First-principles data

Formula & Space group & Case & measured & Method & Calculated electronic band gap [eV] \\
\hline
HfTi4Se10 & P-3m1 & (0001) in-plane biaxial strain of +1.5% & - & LDA (VWN) & 0.0 \\
In5GaSe6 & - & sheet, +0.75% biaxial strain in its plane & - & PBEsol & 1.5 \\
otavite (CdCO3) & - & - & - & GW (G0W0 from PBEsol) & 4.6 \\
alpha-HgS & - & (0001) in-plane biaxial strain of -3% & unstrained HgS (hexagonal, P3121): band gap = 2.0 eV (300 K) & revPBE+D3(BJ) & 0.8 \\